Calculated properties

IrSiTa in F4̄3m, (110) surface plane by r2SCAN -> specific surface energy 2.78 J/m^2
BPd₆SrY in F4̄3m, (311) surface plane by r2SCAN -> specific surface energy 1.39 J/m^2
O₅PaV in P2₁/c, (001) surface plane by r2SCAN -> specific surface energy 0.79 J/m^2
Ga2Ge2SeS in R3m, (11-20) surface by r²SCAN+rVV10 -> specific surface energy 0.86 J/m^2
GeTe₂Zn in P3m1, (112̄2) surface plane by r²SCAN+rVV10 -> specific surface energy 0.46 J/m^2
InPt₃Sn₅ in C2/c, (211̄) surface plane by r2SCAN -> specific surface energy 0.75 J/m^2
CoAl in Imma, (015) surface by r2SCAN -> specific surface energy 2.27 J/m^2
HfNb₂Os₂Ta₂W₁₂ in R3̄m, (101̄1) surface plane by r2SCAN -> specific surface energy 3.53 J/m^2
Al₆Be₂Ru₃Sc in P6/mmm, (112̄1) surface plane by PBEsol -> specific surface energy 2.00 J/m^2
CuGeP₁₄ in P1̄, (021) surface plane by r2SCAN (remark: perhaps lowered by a distortion) -> specific surface energy 0.21 J/m^2
Al₂Bi₂CaMn₄O₁₆Pb in Pm, (100) surface plane by r²SCAN+U+rVV10 -> specific surface energy 0.47 J/m^2
MnO₈Sn₃ in Pmmm, (010) surface plane by r²SCAN+rVV10 (remark: may be polar) -> specific surface energy 1.49 J/m^2
BaAg2GeSeS3 in Cm, (001) surface by r2SCAN -> specific surface energy 0.34 J/m^2
Hf3N4 in Cmcm, (001) surface by r2SCAN (remark: may be polar) -> specific surface energy 1.90 J/m^2
La₅Nd₃O₁₂ in I2₁3, (100) surface plane by r2SCAN -> specific surface energy 1.62 J/m^2
H₆MgS₁₆Sc₈ in C2, (001) surface plane by r2SCAN -> specific surface energy 0.38 J/m^2